DFT results

crystal; space group; method; result
MoAu4; I4/mmm; PBEsol+D3(BJ)-ATM; V/N 16.2 Å^3/atom
KBiSn2O6; R3; r²SCAN; "strong-absorption onset (α = 10 μm⁻¹) 3.720 eV; R(589 nm) 14.74 %; refractive index at a wavelength of 589 nm 2.246; k at 589 nm 0.000; refractive index at a wavelength of 193 nm 2.171; k at 193 nm 1.042"